DFT results

brannerite-type MgV2O6 (C2/m) | GW (G0W0@r2SCAN) | calculated least direct gap 4.55 eV | quasiparticle weight at valence top 0.72 | quasiparticle weight at conduction bottom 0.73
AgMoBrCl6 (P1) | r2SCAN+rVV10 | volume 27.6 Å³/atom
ZrMn2BC (Cmcm) | r2SCAN | largest spin moment within a sphere 1.74 μB | best other order less best altermagnet -63 meV per magnetic atom
Magnéli phase V5O9 | r2SCAN+U | log moment slope with log volume 0.09 | hydrostatic bulk modulus 193 GPa